First-principles data

| Compound | Space group | Case | Method | Calculated band gap [eV] |
|---|---|---|---|---|
| Pt$_{3}$V$_{2}$Zn | P4/mmm | - | rMS-RPBEl | 0.00 |
| BaCaHf$_{2}$O$_{6}$ | P4/mmm | - | LC-ωPBE | 10.76 |
| InS$_{6}$Y$_{3}$ | Cmc2$_{1}$ | -2.25% axial strain in the [100] direction | DFT-r2SCAN | 2.28 |
| AlCo$_{8}$NbTi$_{2}$ | Fmmm | (001) in-plane biaxial strain of +2% | DFT-HSE06 | 0.00 |
| HfSiV | P4/nmm | - | LAK | 0.00 |
| C$_{2}$N$_{2}$ (ethanedinitrile) | Pbca | - | HSE06+D3 | 6.26 |
| LaSb$_{6}$Y$_{5}$ | C2/m | shear strain of +4.5% between the [100] and [010] directions | DFT-HSE06 | 0.00 |
| C$_{10}$H$_{10}$Br$_{4}$N$_{2}$Pt | C2/m | - | GW (G0W0 from HSE06) | 3.02 |
| As$_{2}$LiPdSr$_{2}$ | P-6m2 | - | revTPSS | 0.00 |
| Hg$_{3}$SSe$_{5}$Zn$_{3}$ | P3m1 | (0001) in-plane biaxial strain of +3.6% | GAM | 0.00 |
| FGaS | P3m1 | - | vdW-DF2 | 2.39 |
| GaIn$_{7}$S$_{3}$Se$_{5}$ | P3m1 | - | HSE06+D3 | 1.21 |